Calculated properties

The reaction O-H* + Y(MeCp)3 → O-Y(MeCp)2* + MeCpH (Y(MeCp)3 = tris(methylcyclopentadienyl)yttrium) at a full inhibitor layer of butanethiol (bound by BuSH + OH* → C4H9S* + H2O; 3.3 per nm²), less one molecule per cell, on a-HfO₂ (6.7 OH/nm²) (1.19 nm² surface unit cell, gas-phase pressure of 10 Pa) was studied in transition-state theory on rev-vdW-DF2//r2SCAN+rVV10 (remark: not checked against measurements; an unconfirmed saddle; one patch of a glass that a learned potential made; with estimated vibrations), where its Arrhenius activation energy of the reaction from the adsorbed state at 250 °C equals 0.77 eV, its log10 of the first-order rate constant for reaction of the adsorbed species, in s⁻¹, at 250 °C equals 5.7, its log10 of the back-reaction rate constant in s⁻¹ at 250 °C equals 7.6 and its log10 of the probability of reaction per gas-surface collision at 250 °C equals -2.5.
Triethylaluminium adsorbed on a full inhibitor layer of butanethiol (bound by BuSH → C4H9S* + ½ H2; 6.1 per nm²) on bare Cu(111) (1.48 nm² cell) was studied in rev-vdW-DF2//r2SCAN+rVV10 (remark: not checked against measurements), where its non-dissociative adsorption energy (negative if bound) equals -0.46 eV.